A surface Al atom (bonded to 3 O, and to N of the adsorbate; 0.5 Å above the adsorbate-free surface's top heavy atom) beside the adsorbed product of the step SiH3* → SiH2* + H* (earlier: SiH3(NiPr2) dissociates at its bond to NiPr2) on Al2O3(0001) (α phase, clean surface) (adsorption density 0.73 nm⁻²) was studied in r²SCAN+rVV10 (remark: the product may have lower forms), where its distance from Al to its nearest bonded O neighbour equals 1.72 Å, its longest Al–O bond length equals 1.84 Å and its Al(surface)-N(adsorbate) bond distance equals 1.91 Å.